Q: What does hybrid DFT (HSE06) give for a strontium substitutional on calcium in beta-CaB2H8 [P42/m, tetragonal] (1 out of 4)?
A: The computed widest band gap in the vicinity of the Fermi level is 6.686 eV and the computed occupied-unoccupied gap is 6.686 eV.

Q: What does DFT (r2SCAN) give for Ir2Cu2S3O3 [Cm, monoclinic]?
A: The density is 7.306 g/cm3, the average nearest-neighbor distance ⟨d_NN⟩ is 2.032 Å, the unit-cell parameter a is 5.613 Å, the lattice constant b is 9.668 Å, the c-axis lattice parameter is 6.135 Å and the cell angle beta (conventional cell) is 116.5 degrees.

Q: What does DFT (r2SCAN) give for the (11-20) surface of SrHgPb [P63mc] (5.0 Å film)?
A: The average nearest-neighbor distance ⟨d_NN⟩ is 3.050 Å, the extent of the slab's atomic coordinates along the surface normal is 2.804 Å and the shortest interatomic distance d_min is 3.024 Å.

Q: What does MN15-L give for a silver substitutional on platinum in LaPt4Au8 [I4/mmm, tetragonal] (doped with 25% silver)?
A: The DOS within ~0.4 eV of E_F is 0.303 states/eV per atom.